Computed values

According to mBEEF, Hf2MoCo6Al3 (space group P4/mmm) (remark: doubtful: it includes the strain energy of another functional's geometry) has a formation energy of -0.48 eV per atom. According to rVV10, C4H12P10S8 (space group P-1) has a formation energy of 0.01 eV per atom. At the MACE-MPA-0 (machine-learned potential) level, NiMoSb2 (space group P63/mmc) shows a formation energy of -0.04 eV per atom. At the PBEsol level, ordered Hg0.4Zn0.6S0.2Se0.8 (space group R3m) shows a formation energy of -0.46 eV per atom.